Calculated properties

crystal & space group & system & functional & remark & result \\
\hline
gaseous Te(OiPr)2 & - & name: diisopropoxotellurium & r2SCAN-D4//ωB97X-D3(BJ) & not checked against measurements & VIE 7.77 eV; adiabatic IP 7.38 eV; electron affinity (adiabatic) 1.35 eV; anion vertical detachment energy 2.60 eV \\
shorted metal-ferroelectric-metal structure of Pca2_1 HfO$_{2}$(001) with Mo(110) as top and bottom electrodes & - & 10 cation planes thick, bcc Mo strained to fit the film, abrupt single-domain model, polarization counted from cubic fluorite & TASK on r2SCAN+rVV10 geometries & the same calculation in HSE06 missed its lab check & electron SBH at the interface on the tail side of the polarization vector 2.39 eV; electron Schottky barrier height with polarization pointing toward the interface 2.86 eV; hole barrier height for polarization directed away from the interface 3.46 eV; hole Schottky barrier height with polarization pointing toward the interface 2.98 eV \\
InGaZnO4 & P2/m & Al on Zn's site next to a vacancy of Ga, with its cations ordered, net spin 1 μB at charge -1 and 0 μB at charge -2 & r2SCAN + one-dimensional multiphonon theory with HSE06 coupling & one charge is never the lowest (negative U); the same atoms are lower as another defect; such values missed their lab check badly, and real capture can be far faster & electron capture cross-section σ$_{n}$ at 300 K via direct multiphonon emission, defect charge q = -1 before capture 2.9e-19 cm² \\
monoclinic hafnium oxide & P2$_{1}$/c & defect pair of a N-for-O substitution and a missing O atom (N$_\text{O}$–v$_\text{O}$), on the O site with 3 Hf neighbours at a mean 2.08 Å and the O site with 3 Hf neighbours at a mean 2.08 Å, net spin 1 μB at charge +2 and 0 μB at charge +1, in a metastable form at charge +1 & HSE06 hybrid DFT & one charge is never the lowest (negative U) & total mass-weighted distortion ΔQ (+2/+1) 3.08 amu^½ Å; max. atomic displacement, +2/+1 0.14 Å \\
germanium-I & - & Au substitutional (Au$_\text{Ge}$), in its lowest form at each charge & HSE06 hybrid DFT & the spin is unsure & ΔE^f (q = 0, hydrostatic, ΔV/V$_{0}$ = -1.5%) 33 meV; ΔE^f (q = 0, hydrostatic, ΔV/V$_{0}$ = +1.5%) -33 meV; formation enthalpy change of the defect in charge state 0 with uniaxial loading along [110] to -1% strain, preferred orientation 11 meV; formation enthalpy change of the defect in charge state 0 with uniaxial loading along [110] to +1% strain, preferred orientation -16 meV \\
hydroxylated α-cristobalite SiO$_{2}$(101) (single silanols, 4.9 OH/nm²) & - & surface O atom (bonded to H and Si, and to Ga of the adsorbate; donating an H bond to O; level with the adsorbate-free surface's top heavy atom) beside intact adsorbed Ga(iPr)3, coverage 0.61 per nm² & r2SCAN on r2SCAN+rVV10 geometries & - & Bader charge on O in the ground state -1.48 e; Bader charge on core-ionised O, counting the hole's positive charge -0.93 e \\
the aqueous oxidation of the Ge-Si bond of GeH2(OH)-SiH3 (a cluster model of SiGe) by H2O2 with NH3 & - & 3 further explicit waters, etchant at 1 mol/L, its parts already together, multistep oxidation & LC-ωPBE-D3(BJ)/SMD//B3LYP-D4 & this method missed its lab check; the change with temperature is unreliable; ωB97M-V's barriers for Ge and SiGe are far above those from measured etch rates & log10 k (Eyring, per bond, k in s⁻¹, 80 °C, 1 M preassociated etchant) -3.6 \\
rutile TiO2 & P42/mnm & Re on Ti's site, net spin 3 μB at charge 0 and 4 μB at charge -1 & HISS & the spin is unsure; depends on the cell's size; such values missed their lab check & vertical photoionization energy for electron emission from charge state -1 1.85 eV \\
Al(CH3CH(CH2)CH3)3 adsorbed on Al/Ni-terminated NiAl(110) precovered with 1.8 CH2CHCH2 per nm² & - & 1.64 nm² cell & optB88-vdW//rev-vdW-DF2 & the same calculation in rev-vdW-DF2 missed its lab check on clean surfaces & energy of adsorption (negative = exothermic) -1.69 eV \\
HCOOH adsorbed on Mo(110) precovered with 2.3 (EtCp) per nm² & - & 1.75 nm² cell & r2SCAN+rVV10//rev-vdW-DF2 & the same calculation in rev-vdW-DF2 missed its lab check on clean surfaces & energy of adsorption (negative = exothermic) -1.71 eV \\
initially bare Rh(111), after adsorbing 1.3 Br per nm² & - & reaction Br(g) → Br(surface), 0.75 nm² cell & rev-vdW-DF2//r2SCAN+rVV10 & r2SCAN+rVV10 missed its lab check; its electronic state is in doubt; r2SCAN+rVV10's magnetism here may be an artefact & average reaction energy from zero to this coverage -3.40 eV \\
wurtzite gallium nitride & - & defect pair of a Fe-for-Ga substitution and the Be interstitial (Fe$_\text{Ga}$–Be$_\text{i}$), charge +2, spin 5/2, about Cs symmetry, nucleus: Ga with 4 N at 1.94 to 1.96 Å, 3.19 Å from the atom with the most spin, mean of 2 alike & DD-PBE0 on HSE06 geometries & the isotropic part lacks core polarization & isotropic hf interaction constant a of ⁶⁹Ga 7.00 MHz; anisotropic part (A∥ − a$_{iso}$)/2 of the ⁶⁹Ga hyperfine interaction 1.18 MHz \\
sapphire (alumina) & - & defect pair of a Ca-for-Al substitution and the H interstitial (Ca$_\text{Al}$–H$_\text{i}$), charge +1, spin 1/2, about C1 symmetry, nucleus: O with 4 Al at 1.87 to 2.24 Å and 1 O at 2.10 Å, with the most spin & HSE06 hybrid DFT & - & oxygen-17 hyperfine interaction tensor eigenvalue closest to zero 27.1 MHz; ¹⁷O A-tensor eigenvalue of intermediate magnitude 27.4 MHz; largest-magnitude principal value of the ¹⁷O hyperfine tensor -242 MHz; core correction A$_{1c}$ to the ¹⁷O Fermi-contact hyperfine coupling 75.6 MHz \\
baddeleyite (zirconia) & - & defect pair of a Ti-for-Zr substitution and a missing O atom (Ti$_\text{Zr}$–v$_\text{O}$), charge +1, spin 1/2, on the O site with 3 Zr at a mean 2.09 Å, about C1 symmetry & PBEsol on HSE06 geometries & - & net unpaired spin on all oxygen atoms combined 0.15 electrons; net unpaired spin on all titanium atoms combined 0.73 electrons; net unpaired spin on all zirconium atoms combined 0.12 electrons \\
β-silicon nitride & - & Ge-for-Si substitution (Ge$_\text{Si}$), neutral & r2SCAN + T-matrix & not checked against measurements; this method makes the pure crystal's conductivity far too high & lowest resonant phonon-scattering frequency, sharp or broad, from the scattering phase shifts 9.1 THz \\
amorphous indium-zinc oxide (1:1 In:Zn) & - & O atom (bonded to 2 In and 3 Zn; to 2 In and 2 Zn without the defect; 2.80 Å from the defect) at an O vacancy holding two H (charge 0; as two H on metals; the missing O was bonded to 2 In and 2 Zn; nearest metals Zn at 2.0 Å, In at 2.1 Å, Zn at 2.5 Å, In at 2.7 Å and In at 3.4 Å) & LAK on r2SCAN geometries & such values missed their lab check; a learned potential made the glass; the structure isn't a minimum in HSE06 & oxygen-17 quadrupolar coupling C_Q 1.61 MHz \\
amorphous In-Zn oxide (In:Zn = 1:2) & - & O atom (bonded to 3 In and 1 Zn; 2.44 Å from the defect) at an O vacancy (charge 0; the missing O was bonded to 1 In and 3 Zn; nearest metals Zn at 1.5 Å, Zn at 1.7 Å, Zn at 1.8 Å, In at 2.8 Å and In at 2.9 Å) & LAK on r2SCAN geometries & such values missed their lab check; a learned potential made the glass; the sign means little, as η is near 1 & oxygen-17 quadrupolar coupling C_Q 2.52 MHz \\
SiH(CH$_{2}$)(CH$_{3}$)$_{2}$ + HBr abstraction channel of the gas-phase Br + SiH(CH$_{3}$)$_{3}$ reaction & - & - & collision-limit rate theory on PW6B95-D3(BJ)//ωB97X-D3(BJ) & no saddle was found, and the real rate may be far lower; a second search found a slower path, over a saddle & log10 of an upper limit on the rate constant (cm³ molecule⁻¹ s⁻¹) at 100 °C in the high-pressure limit -15.7; log10 of an upper limit on the rate constant (cm³ molecule⁻¹ s⁻¹) at 200 °C in the high-pressure limit -13.8; log10 of an upper limit on the rate constant (cm³ molecule⁻¹ s⁻¹) at 300 °C in the high-pressure limit -12.6; log10 of an upper limit on the rate constant (cm³ molecule⁻¹ s⁻¹) at 400 °C in the high-pressure limit -11.8 \\
amorphous Si$_{2}$N$_{2}$O with 1.7 × 10¹⁴ NH$_{2}$/cm², 3.4 × 10¹⁴ OH/cm² and 3.4 × 10¹⁴ NH/cm² & - & etch step (*N)(*O)2Si(NH2) + HF(g) + H2O(g) → (*N)(*O)SiF(NH2) + *OH + H2O(g) (HF breaking the Si-O back bond, with H2O as the proton's relay), at the Si that starts bonded to O at 1.63, O at 1.64, N at 1.71 and N at 1.72 Å, whose 1.63 Å bond breaks, 1.18 nm² cell & r2SCAN+rVV10 & this method missed its lab check on barriers; a higher saddle may lie on the way; a lower path may exist; its edge-sharing tetrahedra may be unusually reactive; one patch of a glass that a learned potential made; one site of one small amorphous model; the surface is metastable, as it has a lower form & E(TS) − E(adsorbed reactants) 1.08 eV; TS energy relative to isolated reactants -0.64 eV; transition-state energy relative to the adsorbed products 0.66 eV \\
ordered Hf$_{0.5}$Zr$_{0.5}$O$_{2}$ & Pc & defect pair of a La-for-Hf substitution and a Ta-for-Hf substitution (La$_\text{Hf}$–Ta$_\text{Hf}$), polar orthorhombic phase, Hf and Zr in alternate (001) planes, charge +1, spin 1/2, about C1 symmetry, nucleus: O with 2 Hf at 2.03 to 2.15 Å and 1 Zr at 2.16 Å, 4.55 Å from the atom with the most spin & DD-PBE0 on HSE06 geometries & a lower, rearranged state exists & isotropic ¹⁷O hyperfine constant A$_{iso}$ -3.43 MHz; ¹⁷O dipolar hyperfine coupling T (A∥ = a$_{iso}$ + 2T) -4.25 MHz; quadrupolar coupling constant χ of oxygen-17 1.42 MHz; spin density integrated over the atom's Voronoi cell 0.024 electrons \\
gas-phase protolysis MoH(CH3O)Cp2 + CH3OH → Mo(CH3O)2Cp2 + H2 & - & - & ωB97X-D3(BJ) & - & activation entropy at 298 K and 1 bar relative to the separated reactants on the singlet surface -147.3 J/(mol K); vibrational zero-point component of Δ‡H on the singlet PES referenced to the separated reactants -12.9 kJ/mol \\
a-In–Ga–Zn–O with cation ratio In:Ga:Zn = 3:2:1 & - & O atom (bonded to 1 In, 1 Ga and 1 Zn; 2.62 Å from the defect) at interstitial H (charge -1; as H on metal; nearest metals In at 1.8 Å, Ga at 2.5 Å, Zn at 2.7 Å, In at 3.0 Å and Ga at 3.1 Å) & HSE06 on r2SCAN geometries & such values missed their lab check; a learned potential made the glass; usually not the lowest form at this charge & oxygen-17 quadrupolar coupling C_Q 5.40 MHz \\
fluorinated β-Ga$_{2}$O$_{3}$(010), θ(F) = 11.6 nm⁻² & - & ligand transfer F* + Al(C2H5)3 → C2H5* + AlF(C2H5)2, which hands C2H5 to a top Ga atom (originally bonded to 3 F and 2 O), 1.37 nm² cell & r2SCAN+rVV10 & not checked against measurements; the surface is metastable, as it has a lower form & ΔE$_{min}$ of the bound states found relative to the separated reactants -3.48 eV; reaction energy from the strongest-bound state located to the separated products 2.27 eV \\
the reaction Ir(acac)(CO)2* → Ir(CO)2* + acac* on Ir(111) precovered with 15.5 Zn per nm² & - & 1.61 nm² cell, acac: acetylacetonate & optB88-vdW//rev-vdW-DF2 & the same calculation in rev-vdW-DF2 missed its lab check on clean surfaces' barriers; DFT didn't follow the whole path & intrinsic activation energy of the surface step, from the adsorbed reactant 0.81 eV; TS energy vs. gas-phase reactant -0.28 eV \\